First-principles data

Zr-substituted perovskite SrTiO3 (4 Zr on Ti sites per 8 formula units), one quasi-random cell, stress-free, space group Cc, pseudocubic axes a ≤ b ≤ c by r²SCAN+rVV10 (remark: not checked against measurements; omits the quantum motion that keeps real SrTiO3 non-polar; includes local shifts around the defects) => average polar shift of Ti in the a direction 0.049 Å, average polar shift of Ti in the b direction 0.079 Å, average Ti polar off-centering along c 0.079 Å
an isolated pair of neutral F and Ar atoms, lowest electronic state found, the interaction energy over the bare nuclei's repulsion by scalar-relativistic r²SCAN (remark: not checked against measurements) => Coulomb screening function at an internuclear distance of 0.35 Å 0.159, Coulomb screening function at an internuclear distance of 0.4 Å 0.133, Coulomb screening function at an internuclear distance of 0.45 Å 0.113, Coulomb screening function at an internuclear distance of 0.5 Å 0.0965, Coulomb screening function at an internuclear distance of 0.6 Å 0.0655, Coulomb screening function at an internuclear distance of 0.7 Å 0.0429
single interstitial Ru atom in a-AlN, charge +4, mean over cells' lowest sites by r2SCAN (remark: this method missed its lab check; a learned potential made the glass) => d_min(Ru–X), X = any neighbouring atom 1.94 Å
the reaction MoCl2* → MoCl* + Cl* on Mo(110) precovered with 7.1 N per nm², 1.12 nm² cell by r²SCAN+rVV10//rev-vdW-DF2 (remark: the same calculation in rev-vdW-DF2 missed its lab check on clean surfaces' barriers; the saddle has no imaginary mode on a rigid slab; the layer rearranges into a higher form than its reference, and a lower one may exist) => difference in gas-referenced transition-state energy between the covered and clean surfaces (covered − clean) 0.44 eV
amorphous 3:1:2 indium-gallium-zinc oxide, In atom (bonded to 6 O; 3.08 Å from the defect) at interstitial H (charge -1; as H on metal; nearest metals In at 1.8 Å, Ga at 2.2 Å, Zn at 2.3 Å, In at 3.1 Å and In at 3.3 Å) by HSE06 on r²SCAN geometries (remark: such values missed their lab check, which had only other elements; a learned potential made the glass; usually not the lowest form at this charge; the sign means little, as η is near 1) => C_Q(¹¹⁵In) 319 MHz
(101) face of alpha-cristobalite SiO2 carrying 4.9 hydroxyls per square nanometre as single silanols, surface O atom (bonded to H and Si, and to Al of the adsorbate; donating an H bond to O; level with the adsorbate-free surface's top heavy atom) beside intact adsorbed AlEt3, coverage 0.61 per nm² by HSE06 ΔSCF on r²SCAN+rVV10 geometries (remark: its lab check passed, but had no case like this) => O 1s BE (vs. E_vac of the adsorbate-free surface, one-point calibration to experiment) 539.24 eV, O 1s CLS relative to the substrate component 1.29 eV
the aqueous cleavage of the P-O bond of PO(OH)2-OPO(OH)2 (a cluster model of phosphosilicate glass) by HF2⁻, 3 further explicit waters, etchant at 1 mol/L, an alternative to the lowest path found, associative path by r²SCAN-D4/SMD//B3LYP-D4 (remark: this method missed its lab check) => activation free energy at 25 °C (largest rise from the reactants or any earlier minimum) 97.5 kJ/mol
Ge(111):H (1 H per top Ge), etch step (*Ge)3GeH + H2O(g) + H2O(g) → (*Ge)3Ge(OH) + H2(g) + H2O(g) (H2O replacing H, with a second H2O as the proton's relay), 1.25 nm² cell by HSE06-D3(BJ)//r²SCAN+rVV10 (remark: its k-points omit Γ, so the gap may be too wide) => E_LUMO of the reacted slab (E_vac = 0, any gas product removed) -3.12 eV
N2* → 2 N* on Ru(10-11) by rev-vdW-DF2 => stretched N–N distance of the dissociating bond in the transition state 1.83 Å, abs(ν_imag) at the TS, rigid slab 573 cm⁻¹, net adsorbate charge at the transition state from Bader analysis -1.25 e, zero-point vibrational energy correction to the forward reaction barrier -0.05 eV
a-SiOCN containing 11 at.% H (Si40O40N18C10H14 cell), one Cl2 molecule by transition-state theory on r²SCAN on r²SCAN+rVV10 geometries (remark: not checked against measurements; the glass is a bond-switching model; may hold only below about 10^4 Pa; for the intact gas, which may also react with the glass; may be too low, as a cell with no path isn't counted; uncertain by an order of magnitude or more; a real film may be far more permeable) => lg P at 25 °C (permeability P in mol/(m·s·Pa), dilute permeant, median over 2 cells) -31.5
ion-pair production in the gas phase (e + MoSF3 → MoF3⁺ + S⁻ + e) by CCSD(T)//ωB97X-D3(BJ) (remark: not checked against measurements; some of this molecule's thresholds have a large triples correction) => thermochemical reaction threshold ΔE(0 K) 11.39 eV
dissociation of adsorbed SiI3CH2CHCH2 into adsorbed SiI2CH2CHCH2 and I on the Co/Si-terminated CoSi(100) surface by harmonic transition-state theory on r²SCAN+rVV10//rev-vdW-DF2 (remark: the same calculation in rev-vdW-DF2 missed its lab check on barriers; the slab's lower magnetic state isn't used) => log10 of the rate constant of the forward reaction in s⁻¹ at 200 °C 9.8, log10 of the rate constant of the forward reaction in s⁻¹ at 300 °C 10.3, log10 of the rate constant of the forward reaction in s⁻¹ at 400 °C 10.6, log10 of the reaction probability per incident gas molecule at 300 °C 0.0